PbSe (Pm-3m) | r²SCAN (remark: doubtful: it includes the strain energy of another functional's geometry) | energy difference ΔE vs. the rock salt (B1) structure 262.7 meV atom⁻¹
LiBr (F-43m) | GGA-PBEsol | energy difference ΔE vs. the rock salt (B1) structure 18.49 meV atom⁻¹
wurtzite LiF (P63mc) | r²SCAN | energy difference ΔE vs. the rock salt (B1) structure 37.04 meV atom⁻¹
NiAs-type MgSe | GGA-PBEsol | energy difference ΔE vs. the rock salt (B1) structure 8.60 meV atom⁻¹
B4 MgO | SCAN | energy difference ΔE vs. the rock salt (B1) structure 115.0 meV atom⁻¹
WC-type VN | WC (remark: doubtful: it includes the strain energy of another functional's geometry) | energy difference ΔE vs. the rock salt (B1) structure -201.1 meV atom⁻¹
rhombohedral GeSe (R3m) | LDA | energy difference ΔE vs. the rock salt (B1) structure -4.94 meV atom⁻¹
wurtzite LiCl | SevenNet-l3i5 (machine-learned potential) | energy difference ΔE vs. the rock salt (B1) structure -20.53 meV atom⁻¹
InTe (Pm-3m) | GGA-PBE | energy difference ΔE vs. the rock salt (B1) structure 216.6 meV atom⁻¹
GeTe (Ibam) | rVV10 | energy difference ΔE vs. the rock salt (B1) structure 159.1 meV atom⁻¹
α-CsCl (Pm-3m) | MS2 | energy difference ΔE vs. the rock salt (B1) structure 16.56 meV atom⁻¹
YN (P4/nmm) | PET-MAD-S 1.6 (machine-learned potential) | energy difference ΔE vs. the rock salt (B1) structure 515.6 meV atom⁻¹
AgCl (P63/mmc) | MACE-MPA-0+D3(BJ) (machine-learned potential) | energy difference ΔE vs. the rock salt (B1) structure 48.15 meV atom⁻¹
NaI (Cmmm) | r2SCAN+D4 (remark: doubtful: it relaxed to a cell whose proportions differ from the given one's by over 8%) | energy difference ΔE vs. the rock salt (B1) structure 125.5 meV atom⁻¹
δ′-NbN (P63/mmc) | LDA (remark: doubtful: it includes the strain energy of another functional's geometry) | energy difference ΔE vs. the rock salt (B1) structure -175.1 meV atom⁻¹
GeS (F-43m) | r²SCAN (remark: doubtful: it includes the strain energy of another functional's geometry) | energy difference ΔE vs. the rock salt (B1) structure 314.6 meV atom⁻¹
MgS (F-43m) | MACE-MPA-0 (machine-learned potential) | energy difference ΔE vs. the rock salt (B1) structure 9.98 meV atom⁻¹
wurtzite AlSb, initial structure: wurtzite | SevenNet-0 (machine-learned potential) | energy difference ΔE vs. the rock salt (B1) structure -174.3 meV atom⁻¹
FeO (Fm-3m), initial symmetry I4/mmm | MACE-MPA-0 (machine-learned potential) | energy difference ΔE vs. the rock salt (B1) structure 0.00 meV atom⁻¹